Calculated properties

Crystal & Space group & System & Theory & Remark & Result \\
\hline
ordered Ba0.5Sr0.5Mg2Ag3 & P6/mmm, #191 & +4.5% biaxial strain in the (10-10) plane & DFT-HSE06 & - & density of states within about 0.4 eV of the Fermi level 0.408 states/eV per atom \\
Hf2ZrTi3N6 & C2/m & +1.6% uniaxial strain along [100], other dimensions held & HSE03+SOC & - & density of states within about 0.4 eV of the Fermi level 0.338 states/eV per atom; energy relative to the unstrained cell 4.009 meV/atom; uniaxial stress, positive in tension 7.405 GPa \\
La3PS2 & C2/m & - & r²SCAN+D4 & - & density of states within about 0.4 eV of the Fermi level 0.444 states/eV per atom \\
Nb4Mo & P-1, #2 & - & rMS-RPBEl & - & density of states within about 0.4 eV of the Fermi level 1.103 states/eV per atom \\
P2SSe2 & Immm & - & DFT-r2SCAN & doubtful & density of states within about 0.4 eV of the Fermi level 0.310 states/eV per atom \\
Ba2CaGaO & P4/mmm, #123 & - & DFT-HSE06 & - & density of states within about 0.4 eV of the Fermi level 0.374 states/eV per atom; highest zone-centre vibration of the computed cell 392.1 cm⁻¹ \\
SnGe8Pb3 & Pmm2 & - & DFT-r2SCAN & - & density of states within about 0.4 eV of the Fermi level 0.141 states/eV per atom \\
TaNb2C3 & P4/nmm, #129 & - & DFT-r2SCAN & - & density of states within about 0.4 eV of the Fermi level 0.320 states/eV per atom \\
WMn2Pt & P4/mmm, #123 & - & DFT-PBEsol & - & density of states within about 0.4 eV of the Fermi level 0.880 states/eV per atom; spin polarisation near the Fermi level -23.79 %; highest zone-centre vibration of the computed cell 271.6 cm⁻¹; largest spin moment on one atom 1.115 μB \\
Pd4Cu2InSn & Cmmm, #65 & - & mBEEF & - & density of states within about 0.4 eV of the Fermi level 0.305 states/eV per atom \\
Zr2Fe2Al & C2/m, #12 & - & rev-vdW-DF2 & - & density of states within about 0.4 eV of the Fermi level 0.906 states/eV per atom \\
Nb5VMo2 & C2 & - & DFT-HSE06 & - & density of states within about 0.4 eV of the Fermi level 0.783 states/eV per atom; highest zone-centre vibration of the computed cell 249.8 cm⁻¹; energy of mixing from V3Mo and Nb3Mo in the Immm structure 26.48 meV/atom \\
ordered SnTe0.75S0.5Se0.75 & Cm, #8 & - & BEEF-vdW & doubtful: it relaxed to a cell whose proportions differ from the given one's by over 8% & density of states within about 0.4 eV of the Fermi level 0.239 states/eV per atom; energy of mixing from Sn4S5Se3 and Sn4Te5Se3 in the P3m1 structure 1.902 meV/atom \\
Nb11Os & Immm, #71 & at 3 GPa & optPBE-vdW & - & density of states within about 0.4 eV of the Fermi level 1.121 states/eV per atom \\
LiNi3 & Pm-3m & - & TM & - & density of states within about 0.4 eV of the Fermi level 1.063 states/eV per atom; spin polarisation near the Fermi level -38.25 %; largest spin moment on one atom 0.542 μB \\
Cr2Ru & Fd-3m, #227 & - & DFT-r2SCAN & - & density of states within about 0.4 eV of the Fermi level 0.777 states/eV per atom \\
ordered Hf0.5Zr0.5Ti4Mn & P-1, #2 & - & SCAN+rVV10 & - & density of states within about 0.4 eV of the Fermi level 0.877 states/eV per atom \\
CaNi4O8 & R-3m & +0.5% biaxial strain in the (0001) plane & DFT-PBEsol & - & density of states within about 0.4 eV of the Fermi level 0.604 states/eV per atom; spin polarisation near the Fermi level 31.02 %; largest spin moment on one atom 1.263 μB; energy relative to the unstrained cell 0.460 meV/atom; mean in-plane stress, positive in tension 1.437 GPa \\
La4SeO & Cm, #8 & - & DFT-PBEsol & - & density of states within about 0.4 eV of the Fermi level 1.166 states/eV per atom; energy of mixing from La2O and La2Se in the P63mc structure 55.65 meV/atom \\
Zr8LiPdAg2 & I4/mmm, #139 & - & DFT-PBEsol & - & density of states within about 0.4 eV of the Fermi level 0.746 states/eV per atom; shear modulus (Hill average) 37.80 GPa; Young's modulus (Hill average) 101.4 GPa; highest zone-centre vibration of the computed cell 411.2 cm⁻¹; energy of mixing from Zr4PdAg and Zr4LiAg in the P4/mmm structure -10.73 meV/atom; Poisson's ratio (Hill average) 0.341 \\
W3RuCN & C2, #5 & - & DFT-HSE06 & - & density of states within about 0.4 eV of the Fermi level 0.376 states/eV per atom \\
TiNi2Pt2 & C2/m, #12 & - & r²SCAN+rVV10 & - & density of states within about 0.4 eV of the Fermi level 1.163 states/eV per atom; energy of mixing from TiNi4 and TiPt4 in the I4/m structure -66.89 meV/atom \\
Ni2PtAu9 & C2/m, #12 & - & DFT-HSE06 & doubtful: the cells may be in different spin or electronic states, so their differences needn't come from the stated change & density of states within about 0.4 eV of the Fermi level 0.268 states/eV per atom; energy of mixing from PtAu3 and NiAu3 in the R-3m structure -129.8 meV/atom \\
In2CuGa3O6 & C2/m & +1.5% biaxial strain in the (001) plane & r²SCAN+SOC & - & density of states within about 0.4 eV of the Fermi level 0.204 states/eV per atom \\